DFT results

1. monoclinic Al₆Ba₄O₁₃ (space group C2): an optimally tuned hybrid with spin-orbit coupling calculated electronic band gap 6.02 eV
2. orthorhombic AsCsSe₄Sr (space group P2₁2₁2₁): HSE06 calculated electronic band gap 2.24 eV
3. trigonal CrO₆TaTi (space group P312): HSE06 calculated electronic band gap 3.58 eV
4. tetragonal H₄Na₂Pd (space group P4/mmm): r2SCAN+rVV10 calculated electronic band gap 0.44 eV
5. tetragonal Be₈Ni₄Si (space group I4/m): r2SCAN calculated electronic band gap 0.00 eV
6. orthorhombic CdK₂Se₂SiTe₂ (space group Fmm2): r2SCANh calculated electronic band gap 2.46 eV
7. rhombohedral GaSiTe (space group R3̄m): HSE06 calculated electronic band gap 1.17 eV
8. triclinic F₆GeO₁₈S₆Se₂Te₂ (space group P1̄): HSE06+D3 calculated electronic band gap 2.11 eV
9. zinc-blende MnTe: HSE06 calculated electronic band gap 2.79 eV [experiment: MnTe (zincblende, F-43m): band gap = 3.18 eV (film, 10 K)]
10. monoclinic Bi₂NbO₇Ti (space group C2): r2SCAN calculated electronic band gap 0.00 eV
11. trigonal K₃Mo₂NaO₈ (space group P3̄m1): HSE06 calculated electronic band gap 6.04 eV
12. AlCH (space group P4/nmm): HSE06 calculated electronic band gap 1.78 eV
13. monoclinic CuMnO₂ (space group C2/m): r2SCAN+U calculated electronic band gap 0.75 eV
14. tetragonal As₄BeSn₂Zn (space group I4̄): HSE06 calculated electronic band gap 1.15 eV
15. cubic AlBe₆CuSe₈ (space group F4̄3m): HSE06 calculated electronic band gap 2.40 eV
16. orthorhombic CaO₅Sc₃ (space group Cmcm): r2SCAN calculated electronic band gap 0.00 eV